formula & space group & method & result \\
\hline
Co$_{5}$ZnGe$_{3}$ & P6$_{3}$/mcm & r2SCAN & mean Bader basin volume (Co) 11.0 Å³; mean Bader basin volume (Zn) 10.8 Å³; mean Bader basin volume (Ge) 13.4 Å³ \\
Ru$_{2}$AlGe & Pmma & r2SCAN & mean Bader basin volume (Ru) 18.3 Å³; mean Bader basin volume (Al) 5.0 Å³; mean Bader basin volume (Ge) 11.9 Å³ \\
ordered Ba$_{0.5}$Sr$_{0.5}$Ag$_{2}$ & Immm & r2SCAN & mean Bader basin volume (Ba) 28.1 Å³; mean Bader basin volume (Sr) 21.4 Å³; mean Bader basin volume (Ag) 30.0 Å³ \\
La$_{6}$NiRuIn$_{2}$ & R-3 & r2SCAN & mean Bader basin volume (La) 27.7 Å³; mean Bader basin volume (Ni) 22.7 Å³; mean Bader basin volume (Ru) 26.8 Å³; mean Bader basin volume (In) 51.2 Å³ \\